DFT results

* a-C:H (36 at.% H, C₉₆H₅₄), one HF molecule: transition-state theory on PBE0-D3(BJ) on r2SCAN+rVV10 geometries (remark: not checked against measurements; the glass is a bond-switching model; uncertain by an order of magnitude or more; a real film may be far more permeable) lg P at 200 °C (permeability P in mol/(m·s·Pa), dilute permeant, median over 5 cells) -23.2, lg P at 400 °C (permeability P in mol/(m·s·Pa), dilute permeant, median over 5 cells) -20.6
* CH₂-bridged OSG (SiCOH) with CH₂ at 25% of the bridging sites (modeled as Si₃₂C₁₆O₄₈H₃₂), one Ne atom, bottleneck of one cell, d(center–nearest atom) = 1.85 Å in the unperturbed host, guest–host d_min = 2.07 Å for Ne···H: transition-state theory on r2SCAN+rVV10 (remark: not checked against measurements; the glass is a bond-switching model; uncertain by an order of magnitude or more; a real film may be far more permeable) log10 P at 25 °C for that cell (dilute-gas permeability P in mol/(m·s·Pa)) -14.3, log10 P at 200 °C for that cell (dilute-gas permeability P in mol/(m·s·Pa)) -13.9, log10 P at 400 °C for that cell (dilute-gas permeability P in mol/(m·s·Pa)) -13.7